tetragonal C2Ge3La2SiW4 [I4mm], -0.8% uniaxial strain along [110]
functional: r2SCAN
⟨ε_⊥⟩: 0.172 %